DFT results

HISS predicts that Si substituting for As neighboring the As vacancy in zinc-blende GaAs (net magnetization 0 μB (q = 0), 1 μB (q = -1)) (remark: one charge is never the lowest (negative U); such barriers missed their lab check, and real ones can be far lower) has a ΔE_b for electron capture, q = 0 (classical, from potential energy curves along the configuration coordinate) of 0.01 eV, a Marcus barrier height for electron trapping at the defect with charge 0 of 0.01 eV and a Marcus barrier for valence-band hole capture by the -1 charge state of 0.44 eV. DD-r2SCAN predicts that Fe on Ga's site next to interstitial F in wurtzite GaN (P63mc) (net spin 3 μB at charge +1 and 4 μB at charge 0, in a metastable form at charge +1) (remark: the same atoms are lower as another defect; the pair isn't bound at some charges; from an extrapolated curve; such barriers missed their lab check, and real ones can be far lower) has a classical h⁺ capture barrier (CCD curve crossing, q_initial = 0) of 0.02 eV and a Marcus barrier for valence-band hole capture by the 0 charge state of 0.04 eV. DFT (r2SCAN) gives Se substituting for O in cubic In2O3 (net magnetization 1 μB (q = +5), 0 μB (q = +4)) (remark: it has rearranged away from the named sites; one charge is never the lowest (negative U); an unsure charge correction; one charge would lose its carrier to a band; from an extrapolated curve; such barriers missed their lab check, and real ones can be far lower) a ΔE_b for electron capture, q = +5 (classical, from potential energy curves along the configuration coordinate) of 0.59 eV and a Marcus barrier height for electron trapping at the defect with charge +5 of 0.65 eV. DFT (r2SCAN) gives C on Al's site next to a vacancy of O in alpha-Al2O3 (R-3c) (net spin 1 μB at charge 0 and 2 μB at charge -1) (remark: it has rearranged away from the named sites; one charge is never the lowest (negative U); the same atoms are lower as another defect; a lower electronic state was found; the carrier changes its orbital on the way; one vibration describes it poorly; from an extrapolated curve; such barriers missed their lab check, and real ones can be far lower) a ΔE_b for electron capture, q = 0 (classical, from potential energy curves along the configuration coordinate) of 0.03 eV. DFT (r2SCAN) predicts that Si on C's site next to interstitial O in 4H-SiC (P63mc) (on the quasi-cubic site of C, net spin 1 μB at charge +1 and 0 μB at charge 0) (remark: one charge is never the lowest (negative U); the carrier changes its orbital on the way; such barriers missed their lab check, and real ones can be far lower) has a ΔE_b for electron capture, q = +1 (classical, from potential energy curves along the configuration coordinate) of 0.43 eV, a Marcus barrier height for electron trapping at the defect with charge +1 of 0.47 eV and a Marcus barrier for valence-band hole capture by the 0 charge state of 0.00 eV. DD-r2SCAN predicts that Se on O's site in beta-Ga2O3 (C2/m) (on the O site with 3 Ga neighbours at a mean 1.91 Å, net spin 0 μB at charge +2 and 1 μB at charge +1) (remark: a lower electronic state was found; one charge is never the lowest (negative U); one vibration describes it poorly; the host also self-traps holes; such barriers missed their lab check, and real ones can be far lower) has a classical h⁺ capture barrier (CCD curve crossing, q_initial = +1) of 0.00 eV and a Marcus barrier for valence-band hole capture by the +1 charge state of 0.00 eV. DFT (r2SCAN) gives Si substituting for Hf neighboring W substituting for Hf in monoclinic HfO2 (P21/c) (net spin moment: 1 μB for charge -1, 2 μB for charge -2, metastable defect configuration for charge -1) (remark: may be a broken-symmetry spin state; the carrier changes its orbital on the way; such barriers missed their lab check, and real ones can be far lower) a ΔE_b for electron capture, q = -1 (classical, from potential energy curves along the configuration coordinate) of 0.13 eV and a Marcus barrier height for electron trapping at the defect with charge -1 of 0.08 eV. DD-r2SCAN gives Al on Si's site next to Ge on Si's site in α-quartz SiO2 (P3221) (net spin 2 μB at charge +1 and 1 μB at charge 0, in a metastable form at charge +1) (remark: the pair isn't bound at some charges; from an extrapolated curve; such barriers missed their lab check, and real ones can be far lower) a classical h⁺ capture barrier (CCD curve crossing, q_initial = 0) of 0.02 eV. hybrid DFT (HSE06) gives Sn substituting for Zr in monoclinic ZrO2 (P21/c) (net magnetization 1 μB (q = -1), 0 μB (q = -2)) (remark: one charge is never the lowest (negative U); such barriers missed their lab check, and real ones can be far lower) a ΔE_b for electron capture, q = -1 (classical, from potential energy curves along the configuration coordinate) of 0.01 eV and a Marcus barrier height for electron trapping at the defect with charge -1 of 0.00 eV. DFT (r2SCAN) predicts that the Ti vacancy in rutile TiO2 (net magnetization 2 μB (q = 0), 1 μB (q = -1)) (remark: one charge is never the lowest (negative U); one vibration describes it poorly; depends on the cell's size; the host also self-traps holes; from an extrapolated curve; such barriers missed their lab check, and real ones can be far lower) has a classical h⁺ capture barrier (CCD curve crossing, q_initial = -1) of 0.10 eV and a Marcus barrier for valence-band hole capture by the -1 charge state of 0.08 eV. hybrid DFT (HSE06) predicts that C on Si's site next to interstitial Co in diamond cubic Si (Fd-3m) (net spin 2 μB at charge +1 and 1 μB at charge 0) (remark: the pair isn't bound at some charges; from an extrapolated curve; such barriers missed their lab check, and real ones can be far lower) has a classical h⁺ capture barrier (CCD curve crossing, q_initial = 0) of 0.10 eV. DFT (r2SCAN) gives the Al vacancy in cubic AlAs (net magnetization 1 μB (q = -2), 0 μB (q = -3)) (remark: the carrier changes its orbital on the way; such barriers missed their lab check, and real ones can be far lower) a ΔE_b for electron capture, q = -2 (classical, from potential energy curves along the configuration coordinate) of 0.08 eV.